With HSE06, we obtain for Co substituting for Fe in Sc2FeS4 (I41/amd) (1 in 4) a net magnetic moment of the simulation cell (spin only) of 15 μB and a max. atomic spin moment ms of 3.496 μB.
With r2SCAN, we obtain for the (100) surface of AgSnBi (I4mm) (6.7 Å film) (remark: doubtful) a density of electronic states g(E) within roughly 0.2 eV on either side of the Fermi level of 0.461 states/eV per atom.
Calculations on Nb5WC2N4 (Imm2, No. 44) with BEEF-vdW yield a density of electronic states g(E) within roughly 0.4 eV on either side of the Fermi level of 0.328 states/eV per atom.
With optB88-vdW, we obtain for Cu substituting for Au in Ti3Co2Au3 (P-62m) (1 in 9) (remark: doubtful: it includes the strain energy of another functional's geometry) an energy of substitution of 0.40 eV.